Re adatom on free-standing monolayer 2H-WS2 by rev-vdW-DF2 (remark: the same atoms are lower as another defect; not checked against measurements) -> binding energy of the free neutral atom to the sheet (positive if bound) 1.34 eV